When LaAu3Sn2 (space group Immm) is calculated with r²SCAN, the K_0 is 79 GPa.